Simulation summary

Crystal & Space group & Functional & Result \\
\hline
Y8P3NS4 & R-3m & DFT (r2SCAN) & number of electrons in occupied 3p states per S atom 4.7; S 3p-band center vs. E$_F$ (occupied states) -5.06 eV \\
CaLaAu$_2$Zn$_2$ & #164 & DFT (r2SCAN) & number of electrons in occupied 5d states per La atom 2.5; La 5d-band center vs. E$_F$ (occupied states) -2.35 eV; number of electrons in occupied 4f states per La atom 0.2; La 4f-band center vs. E$_F$ (occupied states) -1.97 eV; number of electrons in occupied 5d states per Au atom 9.7; Au 5d-band center vs. E$_F$ (occupied states) -4.89 eV \\
YRh$_2$Ga$_3$ & #63 & DFT (r2SCAN) & number of electrons in occupied 4p states per Ga atom 2.1; Ga 4p-band center vs. E$_F$ (occupied states) -3.58 eV \\
C$_9$H$_{10}$N$_2$O$_4$ & #2 & r2SCAN+rVV10 & number of electrons in occupied 2p states per C atom 2.7; VBM-referenced center of mass of the occupied C 2p partial DOS -5.16 eV; number of electrons in occupied 1s states per H atom 0.7; VBM-referenced center of mass of the occupied H 1s partial DOS -5.83 eV; number of electrons in occupied 2p states per O atom 4.5; VBM-referenced center of mass of the occupied O 2p partial DOS -4.11 eV \\
Ti$_2$MnFeIr$_2$Al$_2$ & #115 & DFT (r2SCAN) & number of electrons in occupied 5d states per Ir atom 8.0; Ir 5d-band center vs. E$_F$ (occupied states) -3.57 eV; number of electrons in occupied 3p states per Al atom 2.6; Al 3p-band center vs. E$_F$ (occupied states) -3.71 eV \\
La$_2$Zn$_4$Al$_3$Si & #115 & DFT (r2SCAN) & number of electrons in occupied 5d states per La atom 2.5; La 5d-band center vs. E$_F$ (occupied states) -2.32 eV; number of electrons in occupied 4f states per La atom 0.2; La 4f-band center vs. E$_F$ (occupied states) -1.62 eV; number of electrons in occupied 3d states per Zn atom 9.9; Zn 3d-band center vs. E$_F$ (occupied states) -7.71 eV \\
TlGaSiO$_4$ & #159 & DFT (r2SCAN) & number of electrons in occupied 6s states per Tl atom 1.9; VBM-referenced center of mass of the occupied Tl 6s partial DOS -2.30 eV; number of electrons in occupied 6p states per Tl atom 0.4; VBM-referenced center of mass of the occupied Tl 6p partial DOS -2.33 eV; number of electrons in occupied 4s states per Ga atom 0.4; VBM-referenced center of mass of the occupied Ga 4s partial DOS -6.79 eV \\
AsSeI & P21/c & r2SCAN+rVV10 & number of electrons in occupied 4s states per As atom 1.9; VBM-referenced center of mass of the occupied As 4s partial DOS -10.15 eV; number of electrons in occupied 4p states per As atom 2.8; number of electrons in occupied 4p states per Se atom 4.2; VBM-referenced center of mass of the occupied Se 4p partial DOS -2.60 eV; number of electrons in occupied 5p states per I atom 5.2 \\
La2Rh5InB2 & P4/mbm & DFT (r2SCAN) & number of electrons in occupied 5s states per In atom 1.1; In 5s-band center vs. E$_F$ (occupied states) -6.24 eV; number of electrons in occupied 5p states per In atom 2.2; In 5p-band center vs. E$_F$ (occupied states) -2.76 eV; number of electrons in occupied 2p states per B atom 2.3; B 2p-band center vs. E$_F$ (occupied states) -3.98 eV \\
Zr3PdPt2In2Ga & Amm2 & DFT (r2SCAN) & number of electrons in occupied 4p states per Ga atom 2.4; Ga 4p-band center vs. E$_F$ (occupied states) -3.35 eV \\
Li$_2$AlH$_5$ & #63 & DFT (r2SCAN) & number of electrons in occupied 3p states per Al atom 2.0; VBM-referenced center of mass of the occupied Al 3p partial DOS -3.32 eV; number of electrons in occupied 1s states per H atom 1.4; VBM-referenced center of mass of the occupied H 1s partial DOS -2.69 eV \\
Hf$_2$AuAl$_3$ & #69 & DFT (r2SCAN) & number of electrons in occupied 5d states per Hf atom 3.2; Hf 5d-band center vs. E$_F$ (occupied states) -2.47 eV; number of electrons in occupied 5d states per Au atom 9.5; Au 5d-band center vs. E$_F$ (occupied states) -5.87 eV; number of electrons in occupied 3p states per Al atom 2.3; Al 3p-band center vs. E$_F$ (occupied states) -3.66 eV \\
Sr8Ag3Au2 & Cmmm & DFT (r2SCAN) & number of electrons in occupied 4d states per Ag atom 9.9; Ag 4d-band center vs. E$_F$ (occupied states) -5.09 eV; number of electrons in occupied 5d states per Au atom 9.9; Au 5d-band center vs. E$_F$ (occupied states) -4.77 eV \\
Y2ZrSi2 & P4/mbm & DFT (r2SCAN) & number of electrons in occupied 4d states per Y atom 2.1; Y 4d-band center vs. E$_F$ (occupied states) -1.93 eV; number of electrons in occupied 4d states per Zr atom 3.0; Zr 4d-band center vs. E$_F$ (occupied states) -1.28 eV; number of electrons in occupied 3p states per Si atom 3.1; Si 3p-band center vs. E$_F$ (occupied states) -2.48 eV \\
LuIrZn4 & F-43m & DFT (r2SCAN) & number of electrons in occupied 5d states per Lu atom 3.0; VBM-referenced center of mass of the occupied Lu 5d partial DOS -3.29 eV; number of electrons in occupied 4f states per Lu atom 14; VBM-referenced center of mass of the occupied Lu 4f partial DOS -4.89 eV; number of electrons in occupied 5d states per Ir atom 8.3; VBM-referenced center of mass of the occupied Ir 5d partial DOS -2.65 eV \\
Pb2MnAlS5 & Cmc21 & DFT (r2SCAN) & number of electrons in occupied 3p states per S atom 4.7; VBM-referenced center of mass of the occupied S 3p partial DOS -2.74 eV \\
Ca9Ga10Nb2Si6O42 & P1 & DFT (r2SCAN) & number of electrons in occupied 3p states per Si atom 0.9; VBM-referenced center of mass of the occupied Si 3p partial DOS -3.69 eV; number of electrons in occupied 2p states per O atom 5.1; VBM-referenced center of mass of the occupied O 2p partial DOS -2.08 eV \\
Mg9InAl2 & P4/mmm & DFT (r2SCAN) & number of electrons in occupied 5s states per In atom 1.7; In 5s-band center vs. E$_F$ (occupied states) -5.62 eV; number of electrons in occupied 5p states per In atom 3.5; In 5p-band center vs. E$_F$ (occupied states) -2.52 eV; number of electrons in occupied 3p states per Al atom 3.5; Al 3p-band center vs. E$_F$ (occupied states) -2.43 eV \\
LaRu2SiP & I4mm & DFT (r2SCAN) & number of electrons in occupied 5d states per La atom 2.1; La 5d-band center vs. E$_F$ (occupied states) -3.02 eV; number of electrons in occupied 4f states per La atom 0.2; La 4f-band center vs. E$_F$ (occupied states) -2.19 eV; number of electrons in occupied 4d states per Ru atom 7.5; Ru 4d-band center vs. E$_F$ (occupied states) -2.88 eV \\
C$_{20}$H$_{20}$MnN$_6$O$_{10}$ & #2 & r2SCAN+rVV10 & number of electrons in occupied 3d states per Mn atom 5.2; VBM-referenced center of mass of the occupied Mn 3d partial DOS -2.06 eV; number of electrons in occupied 2p states per C atom 2.5; VBM-referenced center of mass of the occupied C 2p partial DOS -6.34 eV; number of electrons in occupied 2p states per O atom 4.6; VBM-referenced center of mass of the occupied O 2p partial DOS -5.32 eV \\
Fe$_2$V$_3$Sb(PO$_4$)$_6$ & #1 & r2SCAN+U & number of electrons in occupied 3d states per Fe atom 6.1; VBM-referenced center of mass of the occupied Fe 3d partial DOS -4.04 eV; number of electrons in occupied 3d states per V atom 3.0; VBM-referenced center of mass of the occupied V 3d partial DOS -2.39 eV; number of electrons in occupied 5s states per Sb atom 0.7; VBM-referenced center of mass of the occupied Sb 5s partial DOS -12.14 eV \\
CaCu$_3$Ni$_4$O$_{12}$ & #204 & r2SCAN+U & number of electrons in occupied 3d states per Cu atom 9.1; Cu 3d-band center vs. E$_F$ (occupied states) -4.12 eV; number of electrons in occupied 3d states per Ni atom 8.0; Ni 3d-band center vs. E$_F$ (occupied states) -3.78 eV; number of electrons in occupied 2p states per O atom 5.0; O 2p-band center vs. E$_F$ (occupied states) -3.30 eV \\
Rh3CuGa2 & P-3m1 & DFT (r2SCAN) & number of electrons in occupied 4d states per Rh atom 8.4; Rh 4d-band center vs. E$_F$ (occupied states) -2.48 eV; number of electrons in occupied 3d states per Cu atom 9.7; Cu 3d-band center vs. E$_F$ (occupied states) -2.46 eV; number of electrons in occupied 4s states per Ga atom 1.1; Ga 4s-band center vs. E$_F$ (occupied states) -7.41 eV \\
KTlGeTe2S & C2/m & r2SCAN+rVV10 & number of electrons in occupied 3p states per K atom 6.0; VBM-referenced center of mass of the occupied K 3p partial DOS -13.92 eV; number of electrons in occupied 6s states per Tl atom 1.9; VBM-referenced center of mass of the occupied Tl 6s partial DOS -4.67 eV; number of electrons in occupied 6p states per Tl atom 1.1; number of electrons in occupied 4s states per Ge atom 1.3 \\
GdPuMn2As2O2 & P4mm & DFT (r2SCAN) & number of electrons in occupied 4p states per As atom 4.1; As 4p-band center vs. E$_F$ (occupied states) -3.31 eV; number of electrons in occupied 2p states per O atom 4.8; O 2p-band center vs. E$_F$ (occupied states) -4.64 eV \\
HfNbP & #62 & DFT (r2SCAN) & number of electrons in occupied 5d states per Hf atom 3.1; Hf 5d-band center vs. E$_F$ (occupied states) -2.85 eV; number of electrons in occupied 4d states per Nb atom 4.4; Nb 4d-band center vs. E$_F$ (occupied states) -2.75 eV; number of electrons in occupied 3p states per P atom 3.6; P 3p-band center vs. E$_F$ (occupied states) -4.96 eV \\
Lu$_2$Pt & #62 & DFT (r2SCAN) & number of electrons in occupied 5d states per Lu atom 2.1; Lu 5d-band center vs. E$_F$ (occupied states) -2.26 eV; number of electrons in occupied 4f states per Lu atom 14; Lu 4f-band center vs. E$_F$ (occupied states) -4.98 eV; number of electrons in occupied 5d states per Pt atom 8.9; Pt 5d-band center vs. E$_F$ (occupied states) -3.75 eV \\
Au$_6$SnBi & #25 & DFT (r2SCAN) & number of electrons in occupied 5d states per Au atom 9.7; Au 5d-band center vs. E$_F$ (occupied states) -4.48 eV; number of electrons in occupied 5s states per Sn atom 1.8; Sn 5s-band center vs. E$_F$ (occupied states) -6.95 eV; number of electrons in occupied 5p states per Sn atom 2.7; Sn 5p-band center vs. E$_F$ (occupied states) -3.80 eV \\
CuZnSb$_2$ & #38 & DFT (r2SCAN) & number of electrons in occupied 3d states per Cu atom 9.8; Cu 3d-band center vs. E$_F$ (occupied states) -3.28 eV; number of electrons in occupied 3d states per Zn atom 10; Zn 3d-band center vs. E$_F$ (occupied states) -7.79 eV; number of electrons in occupied 5s states per Sb atom 1.9; Sb 5s-band center vs. E$_F$ (occupied states) -9.26 eV \\
NaYCr$_2$O$_8$ & #119 & DFT (r2SCAN) & number of electrons in occupied 4d states per Y atom 1.1; VBM-referenced center of mass of the occupied Y 4d partial DOS -2.78 eV; number of electrons in occupied 3d states per Cr atom 3.9; VBM-referenced center of mass of the occupied Cr 3d partial DOS -3.69 eV; number of electrons in occupied 2p states per O atom 4.7; VBM-referenced center of mass of the occupied O 2p partial DOS -2.06 eV \\
ScHfFeRu & P4mm & DFT (r2SCAN) & number of electrons in occupied 4d states per Ru atom 7.5; Ru 4d-band center vs. E$_F$ (occupied states) -2.29 eV \\
Rb$_2$PaUO$_6$ & #123 & DFT (r2SCAN) & number of electrons in occupied 4p states per Rb atom 5.9; VBM-referenced center of mass of the occupied Rb 4p partial DOS -10.55 eV; number of electrons in occupied 6d states per Pa atom 1.6; VBM-referenced center of mass of the occupied Pa 6d partial DOS -4.40 eV; number of electrons in occupied 5f states per Pa atom 1.5; VBM-referenced center of mass of the occupied Pa 5f partial DOS -3.26 eV \\